Simulation summary

* W₂AgLaO₈ [I4̄]: DFT (r2SCAN) (remark: doubtful) conduction-band effective mass 1.48 m_0
* CrLaCl₅F [I4mm]: PBEsol+U (remark: doubtful) conduction-band effective mass 0.97 m_0
* AlAsO₄ [Cmmm]: HSE12 conduction-band effective mass 0.33 m_0
* NaH₂I [P2₁/m]: N12 conduction-band effective mass 0.51 m_0
* HfH₂Se₂ [C2/m]: DFT (r2SCAN) (remark: doubtful) conduction-band effective mass 0.53 m_0
* ZnHgO₂ [R3̄m]: DFT (r2SCAN) conduction-band effective mass 0.35 m_0
* NiC₂N₂Se₂ [C2/m]: BEEF-vdW (remark: doubtful) conduction-band effective mass 1.23 m_0
* MgSrSe₂ [R3̄m]: TASK conduction-band effective mass 0.41 m_0
* TeP₂O₆ClF [P3]: DFT (LDA) (remark: doubtful) conduction-band effective mass 1.23 m_0
* InSb5Se4Te5 [Cm]: r²SCAN+rVV10 (remark: doubtful) conduction-band effective mass 0.17 m_0
* AlGaBAs₃ [Cm]: DFT-PBEsol (remark: doubtful) conduction-band effective mass 0.33 m_0
* MnFrBr₃ [P6₃/mmc]: r²SCAN+rVV10 (remark: not the ground state) conduction-band effective mass 1.56 m_0
* HfIn₂Se₃ [P2₁/m], nanosheet, 2 layers: N12 conduction-band effective mass 0.48 m_0
* CoAsO4 [C2/m], sheet, 4 layers: HSE06+D3 conduction-band effective mass 0.80 m_0
* SnCsSb [P6₃mc]: SCAN+rVV10 conduction-band effective mass 0.27 m_0
* InBiS₃ [Pnma]: DFT-PBEsol conduction-band effective mass 0.35 m_0
* Cd₃LiCsO₄ [Cm]: hybrid DFT (HSE06) conduction-band effective mass 0.29 m_0
* Al3PAs2 [Cmc21]: DFT (r2SCAN) (remark: doubtful) conduction-band effective mass 0.31 m_0
* ScOI [C2/m]: rVV10 conduction-band effective mass 1.59 m_0
* ScInS3 [Cmc21], sheet, 2 layers: r²SCAN+D3(BJ) (remark: doubtful) conduction-band effective mass 0.78 m_0
* B₂NP [Pmn2₁]: DFT (r2SCAN) conduction-band effective mass 0.61 m_0
* MgSeO₄ [I4̄]: vdW-DF3-opt1 conduction-band effective mass 0.67 m_0
* RaLi₂GeTe₂Se₂ [Fmm2]: MS0 conduction-band effective mass 0.40 m_0
* AuLaSrSTe₂ [Cmcm]: HISS+SOC (remark: doubtful) conduction-band effective mass 0.74 m_0
* SnGeS₂Se₂ [P2₁/m], nanosheet, 1 layer: EV93 (remark: doubtful) conduction-band effective mass 0.40 m_0
* HfSr₆O₈ [Fm3̄m]: mBJ conduction-band effective mass 0.75 m_0
* Rh₂As₂TeSe [P2₁]: r²SCAN+D3(BJ)+SOC conduction-band effective mass 0.39 m_0
* In₂Cd₄CuNaS₈ [Amm2]: DFT-PBEsol conduction-band effective mass 0.10 m_0
* Cs3K2LiBi2 [R-3m]: mBEEF conduction-band effective mass 0.17 m_0
* InAl₁₁P₂Sb₁₀ [Amm2]: BEEF-vdW conduction-band effective mass 0.17 m_0
* GaScO₃ [C2/c]: HISS conduction-band effective mass 0.50 m_0
* Sb2STe2 [Pm]: r²SCAN+D3(BJ) conduction-band effective mass 0.17 m_0